According to HSE06 hybrid DFT, Au<sub>12</sub>InSb<sub>3</sub> (Fmm2, no. 42) has a calculated band gap of 0.0 eV.
At the mBEEF level, a neutral B interstitial in Rh2Pd (P-3m1) (27-atom cell, Pd-rich) (remark: doubtful: it includes the strain energy of another functional's geometry) shows an E<sub>f</sub> of -0.6 eV.
According to r2SCAN+D3(BJ), the (100) In<sub>2</sub>AlNAs<sub>2</sub> surface (I-4m2, no. 119) (4.0 Å thick layer) has a surface formation energy of 0.7 J m-2.
According to vdW-DF3-opt2, the (11-20) MgPbF<sub>6</sub> surface (R-3, no. 148) (13.3 Å thick layer) has an ionization potential (IP) of 9.4 eV.
At the HSE06 hybrid DFT level, the point defect W<sub>Mo</sub> (q = 0) (next to 1 Ge and 9 Si) in W<sub>2</sub>Mo<sub>2</sub>GeSi<sub>7</sub> (P4mm, no. 99) (supercell of 48 atoms) shows a density of states N(E) averaged over approximately E<sub>F</sub> ± 0.4 eV of 0.074 states/eV per atom.
At the r2SCAN meta-GGA level, the (10-10) surface of CaLa2ZrO6 (R-3) (6.9 Å film) shows an ionization potential (IP) of 5.2 eV.
At the r2SCAN+D3(BJ)-ATM level, Hf substituting for Mo in Mo2C (P-31m) (1 in 18) (remark: doubtful) shows an energy of substitution of -1.4 eV.
According to HSE06 hybrid DFT, As substituting for Te (next to 2 Pb and 4 Sn) in PbSn3Te4 (Cmmm) (1 in 16) has an energy of substitution of 0.9 eV.
According to HSE06 hybrid DFT, S substituting for N (site 2 of 2) in Al8C3N4 (R-3m) (1 in 12) has a density of states N(E) averaged over approximately E<sub>F</sub> ± 0.4 eV of 0.074 states/eV per atom.
At the MACE-MPA-0 (machine-learned potential) level, V<sub>4</sub>Ni<sub>2</sub>Pd (Cmmm, no. 65) shows a K<sub>0</sub> of 170 GPa.
At the DFT (PBEsol) level, Na2H4InO4Cl (P4/nmm) shows a formation enthalpy of -1.4 eV/atom.
According to PET-MAD-S 1.6 (machine-learned potential), Ti<sub>4</sub>Pt<sub>2</sub>SiGe<sub>3</sub> (Amm2, no. 38) has a V/N of 16 Å^3/atom.